Calculated properties

crystal, case, method, remark, "energy change from the stoichiometric interface (relative to N2 at 0 K, uncorrected) [eV per N added]"
shorted thin-film capacitor of wurtzite-structured AlN(0001) with Ti-terminated TiN(111) as top and bottom electrodes, "8 cation planes thick, rock-salt TiN strained to fit the film, abrupt single-domain model, with 1/3 N added for each outermost cation at its top interface, polarized away from the top interface", PBEsol with a finer k-mesh on r2SCAN+rVV10 geometries, not checked against measurements; includes any change in the interface's reconstruction, 0.74
"shorted Hf₀.₅Zr₀.₅O₂-based FeCAP (Pca21 phase, (111) orientation) with Pt(111) electrodes", "6 cation planes thick, ordered alloy, fcc Pt strained to fit the film, abrupt single-domain model, polarization counted from cubic fluorite, with 1/2 N added for each outermost cation at its top interface, polarized away from the top interface", LDA on r2SCAN+rVV10 geometries, not checked against measurements; an electrode reconstructed; an electrode reconstructed in the reference capacitor; includes any change in the interface's reconstruction, 0.61